* CuGdO3 [No. 167]: r²SCAN shifted to the HSE06 gap refractive index at 589 nm (E ⊥ c) 4.09, n (E ∥ c, λ = 589 nm) 3.86
* Cu9Gd2Mn3P7 [No. 174]: r2SCAN ε_2 at 0.5 eV excluding the intraband (Drude) term 12, ε_2 at 0.75 eV excluding the intraband (Drude) term 12, ε_2 at 1 eV excluding the intraband (Drude) term 17, ε_2 at 1.25 eV excluding the intraband (Drude) term 20, ε_2 at 1.5 eV excluding the intraband (Drude) term 24, ε_2 at 2 eV excluding the intraband (Drude) term 21
* MnNiO8P2 [No. 11]: r²SCAN+U m_e* 2.50 m0
* Ga6Pt3Y [No. 11]: r2SCAN mean Bader atomic volume of yttrium 16.0 Å3, mean Bader atomic volume of platinum 23.5 Å3, mean Bader atomic volume of gallium 14.7 Å3
* NaNpP2O7 [C2]: r²SCAN+U d_NN(P–O) 1.52 Å, d_NN(Np–O) 2.34 Å, d_NN(Na–O) 2.39 Å
* ScZn3 [Pnma]: r2SCAN Sc 3d contribution to N(E_F) in states per eV per Sc atom 1.00, Zn 3d contribution to N(E_F) in states per eV per Zn atom 0.009
* F6MnV [No. 2]: r²SCAN+U EFG tensor eigenvalue V_zz for Mn -1.59 ×10²¹ V/m², Mn quadrupolar asymmetry parameter η_Q 0.38, absolute value of the nuclear quadrupole coupling constant of manganese 12.7 MHz, highest pure quadrupole resonance frequency of manganese 3.71 MHz, EFG tensor eigenvalue V_zz for V 10.9 ×10²¹ V/m², V quadrupolar asymmetry parameter η_Q 0.19
* Au4CaLaZn2 [No. 123]: r2SCAN average imaginary part of the interband relative permittivity (800–2500 nm) 43
* Fr2KZnF6 [Fm-3m]: r2SCAN calculated band gap of the insulating spin channel 7.05 eV
* CuMg2O6Te [No. 1]: HSE06 maximum absolute site-projected moment within Cu spheres 0.77 Bohr magnetons
* BrF4Tl5 [No. 12]: r²SCAN+rVV10 energy above the ground-state hull 61 meV per atom, cohesive energy 3.32 eV/atom, crystallographic density D_x 8.44 g cm⁻³, DFT+SOC formation energy -1.553 eV/atom
* Ba2GaIr2Zn3 [No. 8]: r2SCAN Ga 4s orbital occupancy per atom 1.5, mean energy of the filled gallium 4s states measured from the Fermi level -6.54 eV, Ga 4p orbital occupancy per atom 2.6, mean energy of the filled gallium 4p states measured from the Fermi level -2.93 eV
* PdS [No. 131]: r2SCAN elastic modulus c11 160 GPa, elastic modulus c12 46.3 GPa, elastic modulus c13 102 GPa, elastic modulus c33 247 GPa, elastic modulus c44 12.2 GPa, elastic modulus c66 7.8 GPa
* Y2MgSn2 [P4/mbm]: r2SCAN mean Bader atomic volume of yttrium 18.8 Å3, mean Bader atomic volume of magnesium 12.8 Å3, mean Bader atomic volume of tin 40.9 Å3
* Ge2InNi3 [No. 191]: r2SCAN ε_2 at 3 eV excluding the intraband (Drude) term 8.9, ε_2 at 5 eV excluding the intraband (Drude) term 14
* Ag3ScSn4Sr2 [No. 115]: r2SCAN Sn 5p orbital occupancy per atom 3.4, mean energy of the filled tin 5p states measured from the Fermi level -2.09 eV
* KLi3O12Pa4 [No. 204]: HSE06 calculated smallest direct band-gap energy E_g,dir 5.11 eV, calculated band gap including spin-orbit coupling 4.54 eV, calculated direct band gap with SOC 4.61 eV
* Pd5Pt2Au5 [C2/m]: r2SCAN Pd 4d contribution to N(E_F) in states per eV per Pd atom 0.93, Pt 5d contribution to N(E_F) in states per eV per Pt atom 1.22, Au 5d contribution to N(E_F) in states per eV per Au atom 0.23
* PtSe2 [No. 61]: r²SCAN+rVV10 mean Bader atomic volume of platinum 22.5 Å3, mean Bader atomic volume of selenium 23.1 Å3
* alpha-Co2O7P2: r²SCAN+U K_0 131 GPa
* Ca9In4N [No. 87]: r2SCAN elastic modulus c11 40.4 GPa, elastic modulus c12 35.5 GPa, elastic modulus c13 19.2 GPa, elastic modulus c33 59.5 GPa, elastic modulus c44 21.8 GPa, elastic modulus c66 19.6 GPa
* AsI6Li2Na [No. 146]: HSE06 calculated energy band gap 3.1 eV
* Mg2Ni2Sn [No. 71]: r2SCAN ⟨q_Bader⟩(Mg) 1.57 e, ⟨q_Bader⟩(Ni) -1.24 e, ⟨q_Bader⟩(Sn) -0.66 e
* AgIr4La8 [No. 12]: r2SCAN elastic modulus c11 61.8 GPa, elastic modulus c12 36.6 GPa, elastic modulus c13 28.7 GPa, elastic modulus c22 78.3 GPa, elastic modulus c23 31.4 GPa, elastic modulus c33 68.5 GPa